Crystal; Space group; System; Functional; Quadrupole coupling eQVzz/h of ⁶⁹Ga [MHz]; Net spin on the atom (in its Voronoi cell) [electrons]
wurtzite GaN; P63mc; Si on N's site, charge 0, spin 1/2, about C1 symmetry, nucleus: Ga with 4 N at 1.93 to 1.95 Å, 4.94 Å from the atom with the most spin; PBEsol on HSE06 geometries; -3.57; 0.006